Task: estimate the DD-PBE0 on HSE06 geometries result for an O vacancy paired with In incorporated on the Hf sublattice in m-hafnium oxide (charge -2, spin 1/2, on the O site with 3 Hf at a mean 2.08 Å, about C1 symmetry, nucleus: Hf with 7 O at 2.04 to 2.26 Å, 5.8 Å from the atom with the most spin) (remark: hardly checked against measurements for such a metal; the orbital term is left out, and may be large; the isotropic part lacks core polarization).
Answer: ¹⁷⁷Hf Fermi contact hyperfine interaction 9.97 MHz and axial hyperfine constant b of hafnium-177 with A∥ = a + 2b -0.35 MHz

Task: estimate the HSE06 result for B incorporated on the Si sublattice in zircon-type hafnium silicate (charge 0, spin 1/2, about Cs symmetry, nucleus: Hf with 8 O at 2.11 to 2.33 Å, 3.94 Å from the atom with the most spin) (remark: the isotropic part lacks core polarization).
Answer: ¹⁷⁷Hf Fermi contact hyperfine interaction -2.82 MHz and axial hyperfine constant b of hafnium-177 with A∥ = a + 2b 0.21 MHz

Q: What does HSE06 give for La incorporated on the Zr sublattice in HZO (Pc, No. 7) (polar orthorhombic phase, Hf and Zr in alternate (001) planes, charge 0, spin 1/2, about C1 symmetry, nucleus: Hf with 7 O at 2.01 to 2.34 Å, 2.08 Å from the atom with the most spin) (remark: a lower, rearranged state exists; the isotropic part lacks core polarization)?
A: The ¹⁷⁷Hf Fermi contact hyperfine interaction is -24.7 MHz and the axial hyperfine constant b of hafnium-177 with A∥ = a + 2b is -1.01 MHz.